First-principles data

formula & symmetry & system & method & remark & principal ¹³C hyperfine coupling constant of smallest magnitude [MHz] & principal ¹³C hyperfine coupling constant of intermediate magnitude [MHz] & A(¹³C) principal value (largest in magnitude) [MHz] & core contribution to A_iso(¹³C) [MHz] \\
\hline
α-quartz silica & P3_221 & complex formed by a substitutional C impurity at the O site and a substitutional C impurity at the Si site, charge -1, spin 1/2, about C1 symmetry, nucleus: C with 1 C at 1.50 Å and 2 Si at 1.85 to 2.08 Å, part of the defect and with the most spin & HSE06 & this charge is never the stable one & 27.3 & 28.8 & 243 & -82.6 \\
4H-silicon carbide & - & substitutional W impurity at the Si site, 4H polytype, charge -1, spin 3/2, on the hexagonal site of Si, about C3v symmetry, nucleus: C with 4 Si at 1.88 to 1.91 Å, 4.74 Å from the atom with the most spin, mean of 3 alike & HSE06 & - & 10.9 & 10.9 & 12.7 & -0.25 \\
C & Fd-3m & interstitial H, charge 0, spin 1/2, about D3d symmetry, nucleus: C with 4 C at 1.52 to 1.55 Å, 2.29 Å from the atom with the most spin, mean of 6 alike & HSE06 & - & 17.6 & 18.0 & 23.0 & -0.99 \\